Computed values

Q: What does r2SCAN shifted to the HSE06 gap give for Br2Ca2HgO2 (#12)?
A: The refractive index n (λ → ∞) is 1.96, the electronic dielectric constant is 3.84, the index of refraction at 589 nm is 2.01, the static electronic birefringence is 0.096, the birefringence (λ = 589 nm) is 0.110 and the νd is 29.

Task: estimate the r2SCAN+rVV10 result for La4PtTe3 (#65).
Answer: average Bader volume of La 24.0 Å^3, average Bader volume of Pt 37.9 Å^3 and average Bader volume of Te 42.2 Å^3